Relaxed structures from a DFT study of these cases:
- a 2-atom Co cluster on bare hexagonal La2O3(0001)
- a single Co adatom on bare hexagonal La2O3(0001)
- a 3-atom Co cluster on bare hexagonal La2O3(0001)
- a 4-atom Co cluster on bare hexagonal La2O3(0001)
- a 5-atom Co cluster on bare hexagonal La2O3(0001)
- a 6-atom Co cluster on bare hexagonal La2O3(0001)

They can include metastable forms and reference structures, such as a clean host or a free molecule. Learned potentials proposed many of the starting structures, and made any amorphous part.

A slab (CoLa36O54, net moment 3 μB), relaxed in r2SCAN+rVV10 with the first 45 atoms held:
91
Lattice="11.7859 0 0 -5.893 10.2069 0 0 0 28.8" pbc="T T F"
O 1.963 1.133 2
O 5.892 1.133 2
O 9.821 1.133 2
O -0.001 4.536 2
O 3.928 4.536 2
O 7.856 4.536 2
O -1.965 7.938 2
O 1.963 7.938 2
O 5.892 7.938 2
La -0.001 2.267 2.603
La 3.928 2.267 2.603
La 7.856 2.267 2.603
La -1.965 5.67 2.603
La 1.963 5.67 2.603
La 5.892 5.67 2.603
La -3.93 9.072 2.603
La -0.001 9.072 2.603
La 3.928 9.072 2.603
O 3.928 -0.001 4.106
O 7.856 -0.001 4.106
O 11.785 -0.001 4.106
O 1.963 3.401 4.106
O 5.892 3.401 4.106
O 9.821 3.401 4.106
O -0.001 6.804 4.106
O 3.928 6.804 4.106
O 7.856 6.804 4.106
La 1.963 1.133 5.585
La 5.892 1.133 5.585
La 9.821 1.133 5.585
La -0.001 4.536 5.585
La 3.928 4.536 5.585
La 7.856 4.536 5.585
La -1.965 7.938 5.585
La 1.963 7.938 5.585
La 5.892 7.938 5.585
O -0.001 2.267 6.241
O 3.928 2.267 6.241
O 7.856 2.267 6.241
O -1.965 5.67 6.241
O 1.963 5.67 6.241
O 5.892 5.67 6.241
O -3.93 9.072 6.241
O -0.001 9.072 6.241
O 3.928 9.072 6.241
O 1.962 1.14 8.02
O 5.894 1.135 8.034
O 9.818 1.135 8.031
O -0.006 4.534 8.025
O 3.932 4.534 8.023
O 7.856 4.533 8.033
O -1.96 7.935 8.022
O 1.963 7.943 8.023
O 5.886 7.935 8.019
La 0.005 2.265 8.683
La 3.921 2.266 8.68
La 7.859 2.266 8.677
La -1.963 5.675 8.683
La 1.964 5.669 8.689
La 5.891 5.676 8.68
La -3.93 9.071 8.688
La -0.003 9.067 8.682
La 3.933 9.067 8.681
O -3.932 6.825 10.149
O -5.876 10.194 10.149
O -1.957 3.403 10.169
O 1.968 3.425 10.169
O 5.879 3.408 10.176
O 0.024 6.792 10.17
O 3.911 6.793 10.168
O -1.985 10.198 10.152
O 1.965 10.193 10.172
La 1.964 1.129 11.678
La 5.894 1.138 11.652
La 9.815 1.137 11.655
La -0.055 4.505 11.663
La 3.984 4.503 11.66
La 7.854 4.531 11.652
La -1.971 7.941 11.678
La 5.895 7.941 11.679
La 1.962 8.004 11.663
O -0.009 2.255 12.235
O 3.939 2.257 12.245
O 7.857 2.266 12.25
O -1.981 5.665 12.23
O 5.909 5.665 12.242
O -0.004 9.087 12.235
O 3.933 9.087 12.241
O 1.976 5.67 12.342
O -3.929 9.07 12.279
Co 1.873 5.656 14.182

A slab (CoLa36O54, net moment 3 μB), relaxed in r2SCAN+rVV10 with the first 45 atoms held:
91
Lattice="11.7859 0 0 -5.893 10.2069 0 0 0 28.8" pbc="T T F"
O 1.963 1.133 2
O 5.892 1.133 2
O 9.821 1.133 2
O -0.001 4.536 2
O 3.928 4.536 2
O 7.856 4.536 2
O -1.965 7.938 2
O 1.963 7.938 2
O 5.892 7.938 2
La -0.001 2.267 2.603
La 3.928 2.267 2.603
La 7.856 2.267 2.603
La -1.965 5.67 2.603
La 1.963 5.67 2.603
La 5.892 5.67 2.603
La -3.93 9.072 2.603
La -0.001 9.072 2.603
La 3.928 9.072 2.603
O 3.928 -0.001 4.106
O 7.856 -0.001 4.106
O 11.785 -0.001 4.106
O 1.963 3.401 4.106
O 5.892 3.401 4.106
O 9.821 3.401 4.106
O -0.001 6.804 4.106
O 3.928 6.804 4.106
O 7.856 6.804 4.106
La 1.963 1.133 5.585
La 5.892 1.133 5.585
La 9.821 1.133 5.585
La -0.001 4.536 5.585
La 3.928 4.536 5.585
La 7.856 4.536 5.585
La -1.965 7.938 5.585
La 1.963 7.938 5.585
La 5.892 7.938 5.585
O -0.001 2.267 6.241
O 3.928 2.267 6.241
O 7.856 2.267 6.241
O -1.965 5.67 6.241
O 1.963 5.67 6.241
O 5.892 5.67 6.241
O -3.93 9.072 6.241
O -0.001 9.072 6.241
O 3.928 9.072 6.241
O 1.956 1.129 8.022
O 5.899 1.129 8.021
O 9.821 1.14 8.02
O -0.002 4.536 8.032
O 3.928 4.544 8.022
O 7.857 4.536 8.031
O -1.965 7.937 8.032
O 1.958 7.934 8.021
O 5.898 7.934 8.021
La 0.001 2.263 8.68
La 3.928 2.267 8.687
La 7.854 2.263 8.68
La -1.965 5.67 8.678
La 1.968 5.67 8.681
La 5.888 5.67 8.681
La -3.932 9.076 8.681
La 0.002 9.076 8.681
La 3.928 9.072 8.688
O 3.929 0.026 10.15
O 1.987 3.388 10.152
O 5.869 3.386 10.151
O 9.821 3.39 10.166
O 0.008 6.809 10.166
O 3.926 6.84 10.17
O 7.848 6.807 10.165
O 1.992 10.19 10.168
O 5.861 10.191 10.169
La 1.968 1.137 11.678
La 5.886 1.137 11.678
La 9.821 1.194 11.662
La -0.005 4.538 11.653
La 3.927 4.528 11.679
La 7.86 4.537 11.653
La -1.965 7.933 11.653
La 1.911 7.907 11.662
La 5.943 7.908 11.663
O 0.004 2.284 12.235
O 7.851 2.283 12.235
O -1.965 5.67 12.246
O 1.952 5.657 12.234
O 5.903 5.657 12.232
O -3.913 9.068 12.231
O -0.017 9.068 12.235
O 3.927 2.267 12.281
O 3.926 9.074 12.344
Co 3.943 9.059 14.186

A slab (CoLa36O54, net moment 3 μB), relaxed in PBEsol with the first 45 atoms held:
91
Lattice="11.7859 0 0 -5.893 10.2069 0 0 0 28.8" pbc="T T F"
O 1.963 1.133 2
O 5.892 1.133 2
O 9.821 1.133 2
O -0.001 4.536 2
O 3.928 4.536 2
O 7.856 4.536 2
O -1.965 7.938 2
O 1.963 7.938 2
O 5.892 7.938 2
La -0.001 2.267 2.603
La 3.928 2.267 2.603
La 7.856 2.267 2.603
La -1.965 5.67 2.603
La 1.963 5.67 2.603
La 5.892 5.67 2.603
La -3.93 9.072 2.603
La -0.001 9.072 2.603
La 3.928 9.072 2.603
O 3.928 -0.001 4.106
O 7.856 -0.001 4.106
O 11.785 -0.001 4.106
O 1.963 3.401 4.106
O 5.892 3.401 4.106
O 9.821 3.401 4.106
O -0.001 6.804 4.106
O 3.928 6.804 4.106
O 7.856 6.804 4.106
La 1.963 1.133 5.585
La 5.892 1.133 5.585
La 9.821 1.133 5.585
La -0.001 4.536 5.585
La 3.928 4.536 5.585
La 7.856 4.536 5.585
La -1.965 7.938 5.585
La 1.963 7.938 5.585
La 5.892 7.938 5.585
O -0.001 2.267 6.241
O 3.928 2.267 6.241
O 7.856 2.267 6.241
O -1.965 5.67 6.241
O 1.963 5.67 6.241
O 5.892 5.67 6.241
O -3.93 9.072 6.241
O -0.001 9.072 6.241
O 3.928 9.072 6.241
O 1.956 1.129 7.992
O 5.899 1.129 7.992
O 9.821 1.14 7.992
O -0.002 4.536 8.003
O 3.928 4.545 7.992
O 7.857 4.536 8.003
O -1.965 7.937 8.003
O 1.958 7.935 7.992
O 5.898 7.935 7.993
La 0.001 2.263 8.645
La 7.854 2.262 8.645
La -1.966 5.67 8.641
La 1.968 5.67 8.645
La 5.887 5.67 8.645
La -3.932 9.076 8.645
La 0.002 9.077 8.645
La 3.928 2.267 8.651
La 3.927 9.072 8.653
O 3.929 0.028 10.085
O 1.988 3.387 10.087
O 5.868 3.386 10.086
O 9.82 3.39 10.104
O 0.008 6.809 10.104
O 3.926 6.841 10.109
O 7.848 6.807 10.103
O 1.993 10.189 10.107
O 5.86 10.19 10.108
La 1.969 1.137 11.587
La 5.886 1.137 11.587
La 9.821 1.203 11.576
La -0.006 4.538 11.561
La 3.927 4.528 11.588
La 7.861 4.538 11.561
La -1.965 7.933 11.561
La 1.904 7.903 11.576
La 5.95 7.904 11.577
O 0.007 2.286 12.125
O 7.849 2.285 12.125
O -1.965 5.67 12.136
O 1.951 5.654 12.124
O 5.904 5.654 12.122
O -3.91 9.069 12.121
O -0.02 9.069 12.125
O 3.927 2.267 12.172
O 3.926 9.074 12.229
Co 3.943 9.059 14.028

A slab (CoLa36O54, net moment 3 μB), relaxed in rev-vdW-DF2 with the first 45 atoms held:
91
Lattice="11.7859 0 0 -5.893 10.2069 0 0 0 28.8" pbc="T T F"
O 1.963 1.133 2
O 5.892 1.133 2
O 9.821 1.133 2
O -0.001 4.536 2
O 3.928 4.536 2
O 7.856 4.536 2
O -1.965 7.938 2
O 1.963 7.938 2
O 5.892 7.938 2
La -0.001 2.267 2.603
La 3.928 2.267 2.603
La 7.856 2.267 2.603
La -1.965 5.67 2.603
La 1.963 5.67 2.603
La 5.892 5.67 2.603
La -3.93 9.072 2.603
La -0.001 9.072 2.603
La 3.928 9.072 2.603
O 3.928 -0.001 4.106
O 7.856 -0.001 4.106
O 11.785 -0.001 4.106
O 1.963 3.401 4.106
O 5.892 3.401 4.106
O 9.821 3.401 4.106
O -0.001 6.804 4.106
O 3.928 6.804 4.106
O 7.856 6.804 4.106
La 1.963 1.133 5.585
La 5.892 1.133 5.585
La 9.821 1.133 5.585
La -0.001 4.536 5.585
La 3.928 4.536 5.585
La 7.856 4.536 5.585
La -1.965 7.938 5.585
La 1.963 7.938 5.585
La 5.892 7.938 5.585
O -0.001 2.267 6.241
O 3.928 2.267 6.241
O 7.856 2.267 6.241
O -1.965 5.67 6.241
O 1.963 5.67 6.241
O 5.892 5.67 6.241
O -3.93 9.072 6.241
O -0.001 9.072 6.241
O 3.928 9.072 6.241
O 1.956 1.129 8.027
O 5.899 1.129 8.027
O 9.82 1.139 8.026
O -0.002 4.536 8.038
O 3.928 4.544 8.027
O 7.857 4.536 8.037
O -1.966 7.937 8.038
O 1.958 7.935 8.027
O 5.897 7.935 8.027
La 0.001 2.263 8.69
La 3.928 2.267 8.697
La 7.854 2.263 8.69
La -1.966 5.67 8.687
La 1.968 5.67 8.69
La 5.888 5.67 8.691
La -3.932 9.076 8.691
La 0.001 9.076 8.691
La 3.927 9.072 8.699
O 3.929 0.025 10.17
O 1.986 3.388 10.172
O 5.87 3.387 10.171
O 9.82 3.39 10.187
O 0.008 6.809 10.187
O 3.926 6.838 10.192
O 7.848 6.808 10.186
O 1.99 10.191 10.191
O 5.863 10.192 10.192
La 1.969 1.138 11.71
La 5.885 1.137 11.71
La 9.82 1.196 11.696
La -0.005 4.538 11.685
La 3.927 4.527 11.71
La 7.861 4.538 11.685
La -1.965 7.933 11.685
La 1.91 7.907 11.696
La 5.944 7.907 11.696
O 0.005 2.284 12.278
O 3.927 2.267 12.332
O 7.85 2.283 12.279
O -1.966 5.67 12.293
O 1.952 5.656 12.278
O 5.903 5.656 12.275
O -3.913 9.069 12.275
O -0.018 9.069 12.277
O 3.926 9.074 12.383
Co 3.942 9.059 14.225

A slab (Co2La36O54, net moment 4 μB), relaxed in r2SCAN+rVV10 with the first 45 atoms held:
92
Lattice="11.7859 0 0 -5.893 10.2069 0 0 0 28.8" pbc="T T F"
O 1.963 1.133 2
O 5.892 1.133 2
O 9.821 1.133 2
O -0.001 4.536 2
O 3.928 4.536 2
O 7.856 4.536 2
O -1.965 7.938 2
O 1.963 7.938 2
O 5.892 7.938 2
La -0.001 2.267 2.603
La 3.928 2.267 2.603
La 7.856 2.267 2.603
La -1.965 5.67 2.603
La 1.963 5.67 2.603
La 5.892 5.67 2.603
La -3.93 9.072 2.603
La -0.001 9.072 2.603
La 3.928 9.072 2.603
O 3.928 -0.001 4.106
O 7.856 -0.001 4.106
O 11.785 -0.001 4.106
O 1.963 3.401 4.106
O 5.892 3.401 4.106
O 9.821 3.401 4.106
O -0.001 6.804 4.106
O 3.928 6.804 4.106
O 7.856 6.804 4.106
La 1.963 1.133 5.585
La 5.892 1.133 5.585
La 9.821 1.133 5.585
La -0.001 4.536 5.585
La 3.928 4.536 5.585
La 7.856 4.536 5.585
La -1.965 7.938 5.585
La 1.963 7.938 5.585
La 5.892 7.938 5.585
O -0.001 2.267 6.241
O 3.928 2.267 6.241
O 7.856 2.267 6.241
O -1.965 5.67 6.241
O 1.963 5.67 6.241
O 5.892 5.67 6.241
O -3.93 9.072 6.241
O -0.001 9.072 6.241
O 3.928 9.072 6.241
O 5.917 1.148 7.995
O 9.789 1.147 8.002
O 0.019 4.55 8.037
O 3.916 4.546 8.027
O 7.855 4.504 8.002
O 1.968 7.922 8.023
O 1.967 1.097 8.056
O 5.906 7.946 8.053
O -1.994 7.964 8.058
La -0.013 2.258 8.689
La 3.943 2.261 8.676
La 7.857 2.267 8.686
La -1.978 5.666 8.691
La 1.966 5.671 8.673
La 5.915 5.655 8.672
La -3.944 9.063 8.731
La 0.006 9.087 8.68
La 3.927 9.095 8.672
O 11.62 0.084 10.105
O -1.904 3.431 10.148
O 7.848 6.619 10.107
O 4.128 0.126 10.225
O 2.013 3.328 10.197
O 5.821 3.392 10.194
O 3.965 6.82 10.189
O -0.036 6.882 10.191
O 1.919 10.149 10.187
La 5.826 7.9 11.618
La 5.927 1.148 11.685
La 9.85 1.119 11.679
La 1.964 1.169 11.678
La -0.014 4.527 11.684
La 3.939 4.579 11.65
La 7.86 4.571 11.681
La -1.927 7.93 11.687
La 2.006 7.924 11.651
O -3.968 9.055 11.8
O 7.888 2.286 12.174
O 1.96 5.66 12.209
O 0.014 2.265 12.299
O -1.956 5.683 12.297
O 5.892 5.684 12.304
O 3.944 9.064 12.302
O 3.884 2.415 12.534
O 0.121 8.96 12.509
Co -0.741 9.642 14.037
Co 3.974 1.348 14.05

A slab (Co2La36O54, net moment 4 μB), relaxed in r2SCAN+rVV10 with the first 45 atoms held:
92
Lattice="11.7859 0 0 -5.893 10.2069 0 0 0 28.8" pbc="T T F"
O 1.963 1.133 2
O 5.892 1.133 2
O 9.821 1.133 2
O -0.001 4.536 2
O 3.928 4.536 2
O 7.856 4.536 2
O -1.965 7.938 2
O 1.963 7.938 2
O 5.892 7.938 2
La -0.001 2.267 2.603
La 3.928 2.267 2.603
La 7.856 2.267 2.603
La -1.965 5.67 2.603
La 1.963 5.67 2.603
La 5.892 5.67 2.603
La -3.93 9.072 2.603
La -0.001 9.072 2.603
La 3.928 9.072 2.603
O 3.928 -0.001 4.106
O 7.856 -0.001 4.106
O 11.785 -0.001 4.106
O 1.963 3.401 4.106
O 5.892 3.401 4.106
O 9.821 3.401 4.106
O -0.001 6.804 4.106
O 3.928 6.804 4.106
O 7.856 6.804 4.106
La 1.963 1.133 5.585
La 5.892 1.133 5.585
La 9.821 1.133 5.585
La -0.001 4.536 5.585
La 3.928 4.536 5.585
La 7.856 4.536 5.585
La -1.965 7.938 5.585
La 1.963 7.938 5.585
La 5.892 7.938 5.585
O -0.001 2.267 6.241
O 3.928 2.267 6.241
O 7.856 2.267 6.241
O -1.965 5.67 6.241
O 1.963 5.67 6.241
O 5.892 5.67 6.241
O -3.93 9.072 6.241
O -0.001 9.072 6.241
O 3.928 9.072 6.241
O 5.895 1.121 8.042
O 9.843 1.149 8.015
O 1.943 1.15 8.017
O -0.001 4.513 8.005
O 3.94 4.541 8.02
O 7.841 4.535 8.027
O -1.935 7.948 8.041
O 1.93 7.947 8.047
O 5.893 7.917 8.03
La 0 2.269 8.688
La 3.915 2.263 8.674
La 7.872 2.257 8.673
La -1.962 5.664 8.679
La 1.958 5.66 8.678
La 5.89 5.672 8.675
La -3.923 9.077 8.695
La -0.005 9.088 8.711
La 3.927 9.077 8.688
O 3.826 0.078 10.117
O 7.974 0.057 10.12
O 5.899 10.133 10.147
O 5.88 3.367 10.177
O -1.987 3.463 10.183
O 2.004 3.48 10.191
O -0.021 6.621 10.236
O -3.863 6.802 10.175
O 3.846 6.804 10.175
La 5.886 1.189 11.628
La 7.812 4.503 11.635
La 1.995 1.11 11.674
La 9.798 1.118 11.671
La -0.021 4.504 11.678
La 3.951 4.507 11.655
La -1.96 7.909 11.717
La 1.996 7.947 11.671
La 5.905 7.955 11.682
O 0.008 9.12 11.951
O 0.004 2.233 12.156
O 5.885 5.678 12.203
O 3.934 2.261 12.296
O 7.846 2.256 12.276
O -3.909 9.061 12.288
O 3.93 9.07 12.286
O -2.129 5.61 12.493
O 2.114 5.666 12.519
Co -1.113 5.957 14.037
Co 1.134 6.033 14.05

A slab (Co2La36O54, net moment 4 μB), relaxed in PBEsol with the first 45 atoms held:
92
Lattice="11.7859 0 0 -5.893 10.2069 0 0 0 28.8" pbc="T T F"
O 1.963 1.133 2
O 5.892 1.133 2
O 9.821 1.133 2
O -0.001 4.536 2
O 3.928 4.536 2
O 7.856 4.536 2
O -1.965 7.938 2
O 1.963 7.938 2
O 5.892 7.938 2
La -0.001 2.267 2.603
La 3.928 2.267 2.603
La 7.856 2.267 2.603
La -1.965 5.67 2.603
La 1.963 5.67 2.603
La 5.892 5.67 2.603
La -3.93 9.072 2.603
La -0.001 9.072 2.603
La 3.928 9.072 2.603
O 3.928 -0.001 4.106
O 7.856 -0.001 4.106
O 11.785 -0.001 4.106
O 1.963 3.401 4.106
O 5.892 3.401 4.106
O 9.821 3.401 4.106
O -0.001 6.804 4.106
O 3.928 6.804 4.106
O 7.856 6.804 4.106
La 1.963 1.133 5.585
La 5.892 1.133 5.585
La 9.821 1.133 5.585
La -0.001 4.536 5.585
La 3.928 4.536 5.585
La 7.856 4.536 5.585
La -1.965 7.938 5.585
La 1.963 7.938 5.585
La 5.892 7.938 5.585
O -0.001 2.267 6.241
O 3.928 2.267 6.241
O 7.856 2.267 6.241
O -1.965 5.67 6.241
O 1.963 5.67 6.241
O 5.892 5.67 6.241
O -3.93 9.072 6.241
O -0.001 9.072 6.241
O 3.928 9.072 6.241
O 5.891 1.119 8.044
O 1.925 1.155 7.965
O 9.859 1.155 7.965
O -0.001 4.489 7.963
O 3.951 4.543 7.995
O 7.834 4.545 7.995
O 5.892 7.896 8.023
O -1.926 7.958 8.041
O 1.925 7.959 8.039
La -0.001 2.262 8.644
La 3.895 2.258 8.637
La 7.889 2.259 8.637
La -1.95 5.656 8.645
La 1.948 5.657 8.646
La 5.892 5.656 8.639
La -3.928 9.094 8.659
La 0 9.094 8.708
La 3.925 9.094 8.659
O 3.696 0.159 10.045
O 8.084 0.163 10.043
O 2.017 3.489 10.14
O 9.765 3.491 10.141
O 5.89 10.089 10.081
O 5.893 3.355 10.16
O 0.005 6.487 10.156
O -3.784 6.775 10.176
O 3.786 6.774 10.174
La 5.893 1.251 11.522
O -0.002 9.126 11.483
La 2.01 1.101 11.609
La 9.772 1.1 11.61
La -0.002 4.468 11.582
La 3.943 4.513 11.59
La 7.84 4.514 11.592
La -1.994 7.903 11.605
La 1.985 7.898 11.608
La 5.889 7.967 11.603
O -0.002 2.202 12.031
O 5.892 5.683 12.095
O 3.95 2.269 12.228
O 7.835 2.269 12.23
O 3.915 9.05 12.209
O -3.922 9.051 12.21
O -2.053 5.585 12.477
O 2.053 5.585 12.478
Co -1.071 6.235 13.869
Co 1.051 6.228 13.86

A slab (Co2La36O54, net moment 4 μB), relaxed in rev-vdW-DF2 with the first 45 atoms held:
92
Lattice="11.7859 0 0 -5.893 10.2069 0 0 0 28.8" pbc="T T F"
O 1.963 1.133 2
O 5.892 1.133 2
O 9.821 1.133 2
O -0.001 4.536 2
O 3.928 4.536 2
O 7.856 4.536 2
O -1.965 7.938 2
O 1.963 7.938 2
O 5.892 7.938 2
La -0.001 2.267 2.603
La 3.928 2.267 2.603
La 7.856 2.267 2.603
La -1.965 5.67 2.603
La 1.963 5.67 2.603
La 5.892 5.67 2.603
La -3.93 9.072 2.603
La -0.001 9.072 2.603
La 3.928 9.072 2.603
O 3.928 -0.001 4.106
O 7.856 -0.001 4.106
O 11.785 -0.001 4.106
O 1.963 3.401 4.106
O 5.892 3.401 4.106
O 9.821 3.401 4.106
O -0.001 6.804 4.106
O 3.928 6.804 4.106
O 7.856 6.804 4.106
La 1.963 1.133 5.585
La 5.892 1.133 5.585
La 9.821 1.133 5.585
La -0.001 4.536 5.585
La 3.928 4.536 5.585
La 7.856 4.536 5.585
La -1.965 7.938 5.585
La 1.963 7.938 5.585
La 5.892 7.938 5.585
O -0.001 2.267 6.241
O 3.928 2.267 6.241
O 7.856 2.267 6.241
O -1.965 5.67 6.241
O 1.963 5.67 6.241
O 5.892 5.67 6.241
O -3.93 9.072 6.241
O -0.001 9.072 6.241
O 3.928 9.072 6.241
O 1.94 1.147 8.012
O 9.844 1.147 8.011
O 0 4.511 8.012
O 3.939 4.537 8.028
O 7.846 4.539 8.026
O 5.891 7.915 8.044
O 5.89 1.124 8.054
O -1.936 7.95 8.059
O 1.935 7.951 8.057
La -0.002 2.262 8.689
La 3.907 2.259 8.681
La 7.877 2.26 8.681
La -1.958 5.662 8.691
La 1.957 5.663 8.691
La 5.892 5.665 8.683
La -3.928 9.083 8.703
La 0.001 9.09 8.73
La 3.924 9.083 8.705
O 3.792 0.096 10.13
O 7.986 0.106 10.126
O 5.894 3.386 10.216
O -1.992 3.462 10.206
O 1.988 3.464 10.211
O 0.008 6.617 10.245
O -3.855 6.771 10.219
O 3.855 6.771 10.219
O 5.89 10.134 10.157
La 1.996 1.107 11.706
La 9.785 1.106 11.706
La 5.894 1.216 11.652
La 0.004 4.464 11.688
La 3.958 4.513 11.69
La 7.829 4.517 11.693
La -1.971 7.924 11.73
La 1.957 7.912 11.741
La 5.887 7.945 11.714
O -0.003 9.139 11.925
O -0.002 2.211 12.215
O 3.936 2.267 12.334
O 7.848 2.27 12.339
O 5.892 5.675 12.285
O -3.923 9.056 12.321
O 3.913 9.054 12.318
O -2.061 5.612 12.549
O 2.062 5.602 12.551
Co -1.075 6.122 14.033
Co 1.07 6.088 14.04

A slab (Co3La36O54, net moment 5 μB), relaxed in r2SCAN+rVV10 with the first 45 atoms held:
93
Lattice="11.7859 0 0 -5.893 10.2069 0 0 0 28.8" pbc="T T F"
O 1.963 1.133 2
O 5.892 1.133 2
O 9.821 1.133 2
O -0.001 4.536 2
O 3.928 4.536 2
O 7.856 4.536 2
O -1.965 7.938 2
O 1.963 7.938 2
O 5.892 7.938 2
La -0.001 2.267 2.603
La 3.928 2.267 2.603
La 7.856 2.267 2.603
La -1.965 5.67 2.603
La 1.963 5.67 2.603
La 5.892 5.67 2.603
La -3.93 9.072 2.603
La -0.001 9.072 2.603
La 3.928 9.072 2.603
O 3.928 -0.001 4.106
O 7.856 -0.001 4.106
O 11.785 -0.001 4.106
O 1.963 3.401 4.106
O 5.892 3.401 4.106
O 9.821 3.401 4.106
O -0.001 6.804 4.106
O 3.928 6.804 4.106
O 7.856 6.804 4.106
La 1.963 1.133 5.585
La 5.892 1.133 5.585
La 9.821 1.133 5.585
La -0.001 4.536 5.585
La 3.928 4.536 5.585
La 7.856 4.536 5.585
La -1.965 7.938 5.585
La 1.963 7.938 5.585
La 5.892 7.938 5.585
O -0.001 2.267 6.241
O 3.928 2.267 6.241
O 7.856 2.267 6.241
O -1.965 5.67 6.241
O 1.963 5.67 6.241
O 5.892 5.67 6.241
O -3.93 9.072 6.241
O -0.001 9.072 6.241
O 3.928 9.072 6.241
O 1.963 1.139 8.019
O 5.898 1.129 8.017
O 9.814 1.129 8.017
O 0.004 4.533 8.027
O 3.923 4.533 8.026
O 7.856 4.534 8.043
O -1.96 7.94 8.033
O 1.963 7.943 8.012
O 5.886 7.94 8.034
La -0.009 2.26 8.676
La 3.936 2.26 8.676
La 7.856 2.267 8.675
La -1.96 5.672 8.698
La 1.963 5.683 8.678
La 5.887 5.672 8.698
La -3.93 9.075 8.694
La 0 9.069 8.676
La 3.927 9.069 8.676
O -3.929 6.83 10.118
O -0.008 0.041 10.165
O 3.934 0.041 10.165
O -1.935 3.364 10.167
O 5.862 3.364 10.167
O 0.048 6.801 10.157
O 3.878 6.801 10.158
O 1.963 10.202 10.158
O 1.963 3.368 10.275
La 5.935 1.103 11.643
La 9.778 1.103 11.643
La 1.963 7.974 11.648
La 1.963 1.139 11.704
La -0.025 4.538 11.695
La 3.952 4.538 11.695
La 7.857 4.52 11.662
La -1.965 7.953 11.668
La 5.892 7.953 11.667
O 7.856 2.271 12.25
O -1.986 5.683 12.19
O 5.913 5.683 12.19
O -3.93 9.076 12.234
O -0.006 9.064 12.249
O 3.933 9.064 12.248
O -0.141 2.166 12.48
O 4.068 2.166 12.479
O 1.963 5.811 12.462
Co 0.743 2.851 13.965
Co 3.186 2.852 13.965
Co 1.964 4.742 14.003

A slab (Co3La36O54, net moment 5 μB), relaxed in r2SCAN+rVV10 with the first 45 atoms held:
93
Lattice="11.7859 0 0 -5.893 10.2069 0 0 0 28.8" pbc="T T F"
O 1.963 1.133 2
O 5.892 1.133 2
O 9.821 1.133 2
O -0.001 4.536 2
O 3.928 4.536 2
O 7.856 4.536 2
O -1.965 7.938 2
O 1.963 7.938 2
O 5.892 7.938 2
La -0.001 2.267 2.603
La 3.928 2.267 2.603
La 7.856 2.267 2.603
La -1.965 5.67 2.603
La 1.963 5.67 2.603
La 5.892 5.67 2.603
La -3.93 9.072 2.603
La -0.001 9.072 2.603
La 3.928 9.072 2.603
O 3.928 -0.001 4.106
O 7.856 -0.001 4.106
O 11.785 -0.001 4.106
O 1.963 3.401 4.106
O 5.892 3.401 4.106
O 9.821 3.401 4.106
O -0.001 6.804 4.106
O 3.928 6.804 4.106
O 7.856 6.804 4.106
La 1.963 1.133 5.585
La 5.892 1.133 5.585
La 9.821 1.133 5.585
La -0.001 4.536 5.585
La 3.928 4.536 5.585
La 7.856 4.536 5.585
La -1.965 7.938 5.585
La 1.963 7.938 5.585
La 5.892 7.938 5.585
O -0.001 2.267 6.241
O 3.928 2.267 6.241
O 7.856 2.267 6.241
O -1.965 5.67 6.241
O 1.963 5.67 6.241
O 5.892 5.67 6.241
O -3.93 9.072 6.241
O -0.001 9.072 6.241
O 3.928 9.072 6.241
O 1.943 1.147 8.025
O 5.897 1.113 8.002
O 9.828 1.137 8.039
O 0.002 4.511 8.023
O -1.934 7.955 7.992
O 1.947 7.952 8.002
O 7.828 4.538 8.059
O 3.956 4.551 8.053
O 5.882 7.911 8.058
La 3.935 2.249 8.677
La -0.002 2.268 8.681
La 7.842 2.254 8.68
La -1.959 5.693 8.688
La 1.952 5.685 8.677
La 5.904 5.676 8.714
La -3.905 9.064 8.685
La -0.003 9.072 8.686
La 3.91 9.065 8.677
O -3.749 6.906 10.097
O 3.878 0.042 10.153
O 7.874 0.009 10.165
O 5.847 3.217 10.192
O 2.016 3.434 10.226
O 9.78 3.439 10.185
O 0.015 6.743 10.157
O 3.752 6.86 10.184
O 5.901 10.151 10.183
La 3.969 4.559 11.561
La 1.929 1.107 11.687
La 5.93 1.128 11.696
La 9.806 1.124 11.658
La -0.031 4.521 11.699
La 7.919 4.487 11.663
La -1.992 7.923 11.694
La 1.971 7.98 11.684
La 5.879 8.018 11.654
O 5.961 5.713 11.838
O -0.031 2.247 12.201
O -0.013 9.069 12.202
O 7.887 2.254 12.299
O -1.972 5.655 12.316
O -3.949 9.07 12.313
O 3.927 9.099 12.302
O 3.925 2.092 12.484
O 1.836 5.766 12.482
Co 3.88 3.107 13.995
Co 2.586 5.048 13.976
Co 4.13 4.647 15.531
